First-principles data

monoclinic Cd1 Cl6 Cs2 Li2 (space group C2/m, monoclinic); r²SCAN+rVV10; theoretical band gap: 4.46 eV
tetragonal As1 S3 Y4 (space group I4/mmm, tetragonal); r2SCAN; modulus of elasticity in shear: 54.5 GPa; Young's modulus E: 137 GPa; Poisson ratio: 0.26; volumetric mass density: 4.96 g/cm^3; bulk modulus (K): 94.0 GPa; A^U: 1.4
RbNa2NpO5 (space group Immm); r²SCAN shifted to the HSE06 gap + spin-orbit coupling; refractive index along the a axis at 589 nm: 1.92; n_b(589 nm): 1.93; n_c(589 nm): 1.94
hexagonal Al1 La1 Pt2 (space group P63/mmc, hexagonal); r2SCAN; EFG V_zz (La): -11.1 ×10²¹ V/m²; EFG asymmetry parameter η at the La site: 0.00; modulus of the lanthanum nuclear quadrupole coupling e²Qq/h: 55.1 MHz; highest pure quadrupole resonance frequency of lanthanum: 11.8 MHz; EFG V_zz (Al): 3.09 ×10²¹ V/m²; EFG asymmetry parameter η at the Al site: 0.00
tetragonal F10 Tl4 Zn3 (space group I4/mmm, tetragonal); r2SCAN; m* of holes parallel to the (001) plane: 1.4 m₀
hexagonal ordered Zr0.5Ti0.5As (space group P-6m2, hexagonal); r2SCAN; volume: 18.9 Å³ per atom
orthorhombic Ga1 Mg2 Sr1 (space group Cmcm, orthorhombic); r2SCAN; spectral width of the indefinite-permittivity range: 0.00 eV; interband ε_2 averaged over 800–2500 nm: 23
monoclinic CoGe2 (cobalt digermanide) (space group C2/m, monoclinic); r2SCAN; electronic DOS at the Fermi energy: 0.50 per eV per atom